First-principles data

r2SCAN+rVV10 run on amorphous phase of Sc2O3, reaction Sc-O + H2O → Sc-OH + H-O of one molecule with one Sc-O bond, molecular precursor state for attack at Sc bonded to 6 O, leaving O bonded to 3 Sc at 98° and 123° to the target bond, a single 2.02 Å bond selected for low TS energy (remark: a learned potential made the glass; other bonds change too) finished: Sc–O distance (attacked atom to leaving atom) = 2.08 Å, separation between the Sc under attack and the incoming molecule's O = 2.17 Å, separation of the migrating hydrogen from the molecule-derived oxygen = 0.98 Å, separation between the departing oxygen and the hydrogen being transferred = 1.93 Å